Within DFT-HSE06, CdZnSeTe (Pmm2) (+1% biaxial strain in the (001) plane) is found to have a calculated smallest direct gap of 1.468 eV.

Within DFT-PBEsol, Ti2InN (P63/mmc) (remark: without LO-TO splitting) is found to have a highest zone-center phonon of 598 cm⁻¹.

Sr5Mg (P-6m2) was studied in DFT-r2SCAN, where its volume equals 51.6 Å³ per atom.

Within DFT-r2SCAN, Sn₃GeSi₆ (R3m, #160) (+3.38% shear strain between [0001] and [11-20]) is found to have a mean distance to the nearest neighbour of 2.447 Å, a shortest distance from Ge to its first shell of neighbours of 2.382 Å and a longest distance from Ge to its first shell of neighbours of 2.580 Å.

Within DFT-PBEsol, ScAlPAs (P3m1, #156) is found to have an elastic constant C13 of 57.09 GPa, an elastic constant C33 of 91.77 GPa, an elastic constant C44 of 8.16 GPa, a Poisson's ratio (Hill average) of 0.405, a longitudinal speed of sound in a polycrystal of 5.297 km/s and a transverse speed of sound in a polycrystal of 2.118 km/s.

Ti₄CN₂ (I-4m2, #119) was studied in r2SCAN+D3(BJ)-ATM+SOC, where its calculated band gap equals 0.00 eV.

Within DFT-PBEsol, Sc₂SbTe (P4/mmm, #123) is found to have a formation energy of -1.11 eV per atom.

K₂NaLiSe₂ (P-4m2, #115) was studied in DFT-r2SCAN, where its volume equals 26.8 Å³ per atom.

ReAlPb (P4/nmm) was studied in DFT-HSE06, where its calculated band gap equals 0.00 eV.

BaYPd₂Ga₂ (P-3m1, #164) was studied in DFT-HSE06, where its volume equals 23.7 Å³ per atom.

Within DFT (LDA), Sr₆Ca₂N₄Se (R3m, #160) (+1.6% biaxial strain in the (0001) plane, other dimensions held) is found to have a calculated smallest direct gap of 0.338 eV.

RbK₄CuO₂S (P4/mmm, #123) was studied in DFT-r2SCAN (remark: without LO-TO splitting), where its highest zone-center phonon equals 642 cm⁻¹.

RbMgH₂F (P4/mmm, #123) (+2.25% uniaxial strain along [110]) was studied in DFT-HSE06, where its calculated band gap equals 3.72 eV.

Within mTASK, LiCl2 (P-1) is found to have a calculated band gap of 3.93 eV.

Within DFT-r2SCAN, BaNiSn₂ (R-3m, #166) is found to have a resistivity times mean free path, ρλ (in the basal plane) of 16.42 10⁻¹⁶ Ω m² and a resistivity times mean free path, ρλ (along c) of 39.13 10⁻¹⁶ Ω m².

Within DFT-r2SCAN, RbScSe₂ (R-3m, #166) is found to have a static dielectric constant of 13.5.

Within SOGGA, SrRh₄P₃ (P4/mmm, #123) is found to have a volume of 16.0 Å³ per atom.

Within BEEF-vdW, Mg6Ga3Si2Ge (C2) (-2.4% biaxial strain in the (001) plane) is found to have a density of states within about 0.4 eV of the Fermi level of 0.214 states/eV per atom, an energy relative to the unstrained cell of 9.552 meV/atom and a mean in-plane stress, positive in tension of -3.200 GPa.

Within DFT-HSE06, BaZnInGa2 (Imm2) is found to have a density of states within about 0.2 eV of the Fermi level of 0.323 states/eV per atom.

Within RPA@r2SCAN, TiNb (Cmmm, #65) (remark: doubtful: it includes the strain energy of another functional's geometry) is found to have a formation energy of 0.13 eV per atom.

HfZrS₃Te (P3m1, #156) (-0.75% biaxial strain in the (0001) plane) was studied in optB86b-vdW, where its volume equals 23.7 Å³ per atom.

L21 VRu₂Si (at 5 GPa) was studied in DFT-HSE06 (remark: not the ground state), where its calculated band gap equals 0.00 eV.

Within DFT-r2SCAN, V₂MoO₈ (Cmm2, #35) (-1.5% uniaxial strain along [010]) is found to have an energy relative to the unstrained cell of 2.021 meV/atom and a uniaxial stress, positive in tension of -3.177 GPa.

Be₄TeO₇ (F-43m, #216) was studied in PET-OMat-S+D3(BJ) (machine-learned potential), where its mean lattice thermal conductivity at 300 K equals 58.86 W/(m K) and its mean lattice thermal conductivity at 300 K with a single isotope of each element equals 62.12 W/(m K).